{"compound": "Co3Pt3Ni2", "space_group": "Immm", "system": "(100) surface, 9.1 Å film", "method": "r2SCAN meta-GGA", "density of states within about 0.2 eV of the Fermi level [states/eV per atom]": 0.866, "spin polarisation near the Fermi level [%]": -71.66, "largest spin moment on one atom [μB]": 2.230}
{"compound": "Co4Pt3Pd2Ni", "space_group": "P4/mmm", "method": "HSE06 hybrid DFT", "remark": "doubtful: the cells may be in different spin or electronic states, so their differences needn't come from the stated change", "density of states within about 0.2 eV of the Fermi level [states/eV per atom]": 0.392, "spin polarisation near the Fermi level [%]": -47.67, "largest spin moment on one atom [μB]": 2.384}